r2SCAN+rVV10 predicts that the ligand transfer F* + HCl → Cl* + HF, which hands Cl to a top La atom (originally bonded to 9 F) on LaF3 (0001) (1.33 nm² cell) has a bond length of the newly formed Cl–La bond in the product state of 2.92 Å.